First-principles data

Within GGA-PBEsol, Pb7STe6 [C2/m] (+1% (001) biaxial strain, out-of-plane dimension fixed) (remark: doubtful) is found to have a hole effective mass mh* harmonically averaged over directions of 0.115 m_0. Within HLE17, Pb2LaTaO6 [R-3] (remark: doubtful) is found to have a hole effective mass mh* harmonically averaged over directions of 1.113 m_0. Ba2GaNbO6 (barium gallium niobium oxide) [P4/mmm] was studied in TASK (remark: doubtful), where its hole effective mass mh* harmonically averaged over directions equals 1.508 m_0. Within WC, CaTl2I4 [C2/m] is found to have a hole effective mass mh* harmonically averaged over directions of 1.658 m_0. MgZn3STe3 [R3m] was studied in DFT-LDA, where its hole effective mass mh* harmonically averaged over directions equals 0.261 m_0. N [P-1] (+0.75% uniaxial strain along [010]) was studied in r2SCAN+D3(BJ) (remark: doubtful), where its hole effective mass mh* harmonically averaged over directions equals 5.195 m_0. Within optPBE-vdW, Sc2In2SeS5 [Cm] is found to have a hole effective mass mh* harmonically averaged over directions of 0.622 m_0. GeBi4S7 [Cm] was studied in DFT-LDA (remark: doubtful), where its hole effective mass mh* harmonically averaged over directions equals 0.514 m_0. Within r²SCAN, Li4CuBr5 (lithium copper bromide) [R3m] (-1% uniaxial deformation along [11-20]) is found to have a hole effective mass mh* harmonically averaged over directions of 1.304 m_0, an energy relative to the unstrained structure of 0.147 meV atom⁻¹ and a tension-positive uniaxial stress of -0.269 GPa. InGa2Al3As6 (indium gallium aluminum arsenide) [P3m1] (-1.6% uniaxial deformation along [11-20]) was studied in r²SCAN, where its hole effective mass mh* harmonically averaged over directions equals 0.268 m_0, its energy relative to the unstrained structure equals 2.213 meV atom⁻¹ and its tension-positive uniaxial stress equals -1.857 GPa. Within DFT-LDA, InScN2 (indium scandium nitride) [P-3m1] (remark: doubtful) is found to have a hole effective mass mh* harmonically averaged over directions of 0.285 m_0. Cu2CdSiSe4 [I-42m] was studied in r²SCAN, where its hole effective mass mh* harmonically averaged over directions equals 0.332 m_0. Within DFT-LDA, 8H-SiC (-2.4% (11-20) biaxial strain, out-of-plane dimension fixed) is found to have a hole effective mass mh* harmonically averaged over directions of 0.615 m_0, an energy relative to the unstrained structure of 22.75 meV atom⁻¹ and an average of the two in-plane principal stresses (tension taken as positive) of -15.54 GPa. In the lab, unstrained SiC (α, hexagonal, P63mc) shows a hole mass of 1 m_e. Within GGA-PBEsol, CuAgAl2Te4 [Aem2] (remark: doubtful: the gap is so narrow that the bands may be inverted) is found to have a hole effective mass mh* harmonically averaged over directions of 0.447 m_0. Within r²SCAN, Pb2Zr3O8 [C2/m] is found to have a hole effective mass mh* harmonically averaged over directions of 0.803 m_0. Within GGA-PBEsol, monoclinic Cu2SiS3 [Cc] (+3% biaxial strain in the (001) plane, other dimensions held) is found to have a hole effective mass mh* harmonically averaged over directions of 0.588 m_0, an energy relative to the unstrained structure of 19.99 meV atom⁻¹ and an average of the two in-plane principal stresses (tension taken as positive) of 5.830 GPa. CaTiGe2O7 [C2] was studied in GGA-PBEsol, where its hole effective mass mh* harmonically averaged over directions equals 2.116 m_0. K2Li4Ac2BiSb3 [Cm] was studied in r²SCAN, where its hole effective mass mh* harmonically averaged over directions equals 0.292 m_0. Na3AlF6 (sodium aluminum fluoride) [I4/mmm] was studied in HSE (remark: doubtful), where its hole effective mass mh* harmonically averaged over directions equals 5.625 m_0. Within GGA-PBEsol, CaAgTeF [P4/nmm] (remark: doubtful) is found to have a hole effective mass mh* harmonically averaged over directions of 0.414 m_0. KLiMnCl6 [P312] was studied in r2SCAN+rVV10 (remark: doubtful), where its hole effective mass mh* harmonically averaged over directions equals 4.128 m_0. Within optPBE-vdW, CsPbIBr2 [Cmc21] (remark: doubtful) is found to have a hole effective mass mh* harmonically averaged over directions of 0.955 m_0. Within r2SCAN+D3(BJ), C2ClNO [P-1] (remark: doubtful) is found to have a hole effective mass mh* harmonically averaged over directions of 4.298 m_0. Within r²SCAN, GeSeO [P31] is found to have a hole effective mass mh* harmonically averaged over directions of 1.009 m_0, a polycrystalline shear modulus in the Voigt-Reuss-Hill approximation of 20.56 GPa, a polycrystalline Young's modulus (Hill) of 51.87 GPa, an elastic stiffness constant C11 of 52.92 GPa and an elastic stiffness constant C12 of 22.34 GPa.